{"formula": "Cl2KTl", "sg": "R3m, no. 160", "xc": "PBEsol", "remark": "doubtful", "direction-averaged hole mass mh (harmonic mean) [mₑ]": 2.119}
{"formula": "Mo2ReTe8V", "sg": "Imm2, no. 44", "xc": "rev-vdW-DF2", "direction-averaged hole mass mh (harmonic mean) [mₑ]": 2.015}
{"formula": "PbCl3", "sg": "Fm-3m", "xc": "MGGAC", "direction-averaged hole mass mh (harmonic mean) [mₑ]": 0.654}
{"formula": "CaZn3Ta4N4O8", "sg": "P-42m", "xc": "PBEsol", "remark": "doubtful: the gap is so narrow that the bands may be inverted", "direction-averaged hole mass mh (harmonic mean) [mₑ]": 0.380}